1. V2GaC [P63/mmc], Bi substituting for Ga, 1 in 8: DFT-PBEsol D(E) averaged from about 0.4 eV below to about 0.4 eV above EF 0.622 states/eV per atom
2. Mn2PAs [Pmn21], neutral As vacancy, 32-atom cell: DFT-r2SCAN D(E) averaged from about 0.4 eV below to about 0.4 eV above EF 0.519 states/eV per atom, spin polarization near the Fermi level -27.37 %, total magnetic moment per cell 32.44 Bohr magnetons, maximum site-projected spin moment 3.008 Bohr magnetons